PBE+D3(BJ) run on ordered BiTe0.5Se0.5 in P3m1, (0001)-plane biaxial strain: -1% finished: strain energy per atom = 1.341 meV per atom, average of the two in-plane principal stresses (tension taken as positive) = -0.709 GPa
rev-vdW-DF2 run on ordered Ta0.5Nb0.5Te2 in P-6m2, (0001)-plane biaxial strain: +2% finished: a-axis lattice constant = 3.736 angstrom, lattice parameter c = 13.75 angstrom, density = 7.833 g/cm³, mean distance to the closest neighbouring atom = 2.818 angstrom, shortest Ta–neighbor distance in the first coordination shell = 2.817 angstrom, maximum distance from Ta to its first-shell neighbors = 2.817 angstrom